{"compound": "Hf8Ir2AgAu", "space_group": "I4/mmm", "method": "GGA-PBEsol", "density of states N(E) averaged over approximately EF ± 0.4 eV [states/eV per atom]": 0.597, "G_Hill [GPa]": 60.21, "Hill-averaged Young's modulus [GPa]": 159.6, "Γ-point frequency of the computational cell's topmost phonon branch [1/cm]": 176.0, "alloy formation enthalpy from the P4/mmm parent compounds Hf₄IrAu and Hf₄IrAg [meV atom⁻¹]": -1.462, "ν_VRH": 0.326}
{"compound": "MgTaPt₆", "space_group": "Cmmm", "method": "HSE", "density of states N(E) averaged over approximately EF ± 0.4 eV [states/eV per atom]": 0.610, "G_Hill [GPa]": 95.22, "Hill-averaged Young's modulus [GPa]": 252.3, "Γ-point frequency of the computational cell's topmost phonon branch [1/cm]": 273.6, "alloy formation enthalpy from the I4/mmm parent compounds TaPt₃ and MgPt₃ [meV atom⁻¹]": 4.432, "ν_VRH": 0.325}
{"compound": "Mg₃Cu₃S₄Te₂", "space_group": "P3m1", "system": "under 4 GPa pressure", "method": "GGA-PBEsol", "density of states N(E) averaged over approximately EF ± 0.4 eV [states/eV per atom]": 0.499}
{"compound": "B2 AlCo", "space_group": "Pm-3m", "method": "MS2", "remark": "doubtful", "density of states N(E) averaged over approximately EF ± 0.4 eV [states/eV per atom]": 0.453}
{"compound": "CaIn2Ge2", "space_group": "C2/m", "method": "GGA-PBEsol", "density of states N(E) averaged over approximately EF ± 0.4 eV [states/eV per atom]": 0.173}
{"compound": "Sc₆CuAuIn₄", "space_group": "I4/mmm", "method": "GGA-PBEsol", "density of states N(E) averaged over approximately EF ± 0.4 eV [states/eV per atom]": 0.833, "G_Hill [GPa]": 39.02, "Hill-averaged Young's modulus [GPa]": 101.2, "Γ-point frequency of the computational cell's topmost phonon branch [1/cm]": 249.0, "alloy formation enthalpy from the P4/mmm parent compounds Sc₃AuIn₂ and Sc₃CuIn₂ [meV atom⁻¹]": 0.436, "ν_VRH": 0.297}
{"compound": "Nb₃Ru₆Mn₂Fe", "space_group": "Immm", "method": "HSE", "remark": "doubtful: the average over energy may be far from the value at the Fermi level itself, and can even change the other way", "density of states N(E) averaged over approximately EF ± 0.4 eV [states/eV per atom]": 0.433}
{"compound": "Pd₇PtIn₄", "space_group": "P1̄", "method": "GGA-PBEsol", "density of states N(E) averaged over approximately EF ± 0.4 eV [states/eV per atom]": 0.343, "G_Hill [GPa]": 54.51, "Hill-averaged Young's modulus [GPa]": 147.0, "Γ-point frequency of the computational cell's topmost phonon branch [1/cm]": 200.1, "alloy formation enthalpy from the C2/m parent compounds Pd₂In and Pt₂In [meV atom⁻¹]": 0.214, "ν_VRH": 0.348}